Compound & Space group & Case & Method & Average DOS within approximately ±0.4 eV of the Fermi level [states/eV per atom] \\
\hline
orthorhombic Al$_4$Pt$_2$TaTi & #25 & point defect V$_{\mathrm{Al}}^{0}$ (site 2 of 4), periodic cell with 32 atoms & DFT-PBEsol & 0.706 \\